Computed values

r²SCAN+rVV10 gives FrRbMnF5 in Pmmm (remark: doubtful) a hole conductivity effective mass (directional harmonic mean) of 2.625 m₀.